First-principles data

Q: What does DFT (r2SCAN) give for rhombohedral Fe6Ca5O14 (0001) (R-3)?
A: The ionization energy is 2.38 eV.

Task: estimate the DFT (r2SCAN) result for the (011) surface of Y3GeO7 (C2221).
Answer: ionization energy 6.11 eV

Task: estimate the r2SCAN+U result for inverse spinel Mn ferrite (001) (P4122).
Answer: ionization energy 5.28 eV

Task: estimate the r2SCAN+U result for rhombohedral MoCrF6 (01-12) (R-3).
Answer: ionization energy 7.79 eV

Q: What does DFT (r2SCAN) give for rhombohedral BaRb2Te2O8 (0001) (R-3m)?
A: The ionization energy is 5.72 eV.

Q: What does DFT (r2SCAN) give for cubic Os2Sr2O7 (110) (Fd-3m)?
A: The ionization energy is 4.61 eV.

Task: estimate the DFT (r2SCAN) result for orthorhombic TaMg2N3 (010) (Fddd).
Answer: ionization energy 4.45 eV

Q: What does r2SCAN+D4 give for trigonal sulphur (10-10) (P3121)?
A: The ionization energy is 5.83 eV.

Task: estimate the r2SCAN+rVV10 result for cubic RhLu3O6 (111) (Ia-3).
Answer: ionization energy 4.59 eV

Q: What does r2SCAN+rVV10 give for monoclinic SnGeS3 (100) (P21/c)?
A: The ionization energy is 5.65 eV.

Task: estimate the DFT (r2SCAN) result for the (103) surface of Zr2TiO6 (I41/amd).
Answer: ionization energy 6.83 eV

Q: What does DFT (r2SCAN) give for orthorhombic CrMn2Te3 (100) (Ibam)?
A: The ionization energy is 5.25 eV.

Task: estimate the r2SCAN+rVV10 result for orthorhombic lead chromate (210) (Pnma) (non-spin-polarized).
Answer: ionization energy 7.80 eV

Task: estimate the r2SCAN+rVV10 result for orthorhombic Bi2Se2S (100) (Pnma).
Answer: ionization energy 5.58 eV

Task: estimate the DFT (r2SCAN) result for the (321) surface of RbAu (Pm-3m).
Answer: ionization energy 2.94 eV

Q: What does DFT (r2SCAN) give for the (100) surface of MgVO2 (Fd-3m)?
A: The ionization energy is 1.71 eV.

Q: What does r2SCAN+rVV10 give for the (102) surface of BaMgS2 (Pnma)?
A: The ionization energy is 4.17 eV.

Task: estimate the DFT (r2SCAN) result for cubic AgCs (321) (Pm-3m).
Answer: ionization energy 2.01 eV

Task: estimate the DFT (r2SCAN) result for orthorhombic LaBaLiTeS2 (100) (Pnma).
Answer: ionization energy 5.03 eV

Q: What does DFT (r2SCAN) give for tetragonal Cu4BaK2F16 (112) (P422)?
A: The ionization energy is 8.31 eV.

Q: What does DFT (r2SCAN) give for tetragonal RaTl2GeTe4 (110) (I-42m)?
A: The ionization energy is 4.62 eV.

Q: What does DFT (r2SCAN) give for orthorhombic germanium(IV) nitride (301) (Pnma)?
A: The ionization energy is 6.13 eV.

Q: What does r2SCAN+rVV10 give for orthorhombic CdK4O3 (010) (Imm2)?
A: The ionization energy is 2.01 eV.

Task: estimate the r2SCAN+rVV10 result for trigonal CdSr2O3 (01-12) (P-3m1).
Answer: ionization energy 4.07 eV

Task: estimate the r2SCAN+U result for the (001) surface of AgFeF5 (C2/c).
Answer: ionization energy 8.47 eV

Task: estimate the r2SCAN+rVV10 result for the (001) surface of GaSbS3 (Pnma).
Answer: ionization energy 5.81 eV

Task: estimate the DFT (r2SCAN) result for rocksalt-derived NbMg2N3 (10-1) (C2/m).
Answer: ionization energy 4.51 eV

Q: What does DFT (r2SCAN) give for tetragonal Au2SrS2 (103) (I41/amd)?
A: The ionization energy is 5.25 eV.

Q: What does DFT (r2SCAN) give for monoclinic Ba2NaB17C (010) (Cm)?
A: The ionization energy is 4.77 eV.

Q: What does DFT (r2SCAN) give for orthorhombic Mn2CuNaSe3 (010) (Cmcm)?
A: The ionization energy is 4.07 eV.

Q: What does DFT (r2SCAN) give for tetragonal Au2BaO2 (103) (I41/amd)?
A: The ionization energy is 4.43 eV.

Task: estimate the DFT (r2SCAN) result for the (100) surface of ZrO2 (C2/m).
Answer: ionization energy 7.36 eV